Task: estimate the r2SCAN meta-GGA result for SrMg2(AsO4)2 (space group P-1) (at 300 kelvin).
Answer: a-axis phonon thermal conductivity κ_ph 3.4 W/m·K, phonon thermal conductivity along b 2.1 W/m·K and κ_L along c 2.5 W/m·K

Task: estimate the r2SCAN meta-GGA result for SrMg2FeH8 (space group P-3m1) (at 300 kelvin).
Answer: a-axis phonon thermal conductivity κ_ph 8.3 W/m·K, phonon thermal conductivity along b 8.3 W/m·K and κ_L along c 4.8 W/m·K